Computed values

Re2FeB (space group P63/mmc), (10-12) surface
functional: r²SCAN
vacuum work function: 4.84 eV

Mn5Si3-type Cr5Si3, (0001) facet
functional: r²SCAN
vacuum work function: 3.76 eV

intermetallic Ti5Ni8Ga3 (space group Pm-3m), (321) facet, no spin
functional: GGA-PBEsol
surface energy per unit area: 2.07 J m-2

intermetallic CaIr3 (space group R-3m)
functional: r²SCAN
volume per atom: 17.6 Å3/atom

MoPNSe3 (space group Pm)
functional: r²SCAN+rVV10
crystallographic density Dx: 4.91 g/cc
energy above the convex hull of competing phases: 64 meV per atom
crystal binding energy relative to isolated atoms: 4.19 eV/atom

titanium oxide (Ti3O5) (space group Cmc2_1)
functional: r²SCAN+U
remark: not an altermagnet
transport spin polarization for the optimal current direction: 0.00 %
largest altermagnetic splitting between spin-up and spin-down bands: 0.00 eV
average altermagnetic (AM) splitting of opposite-spin bands: 0.000 eV

manganese cobalt ruthenium boride (MnCo2Ru2B) (space group P6_3/mmc)
functional: r²SCAN
enthalpy of formation: 0.11 eV/atom

iron telluride (Fe3Te) (space group P6_3/mmc), (10-10) facet
functional: r²SCAN
vacuum work function: 4.28 eV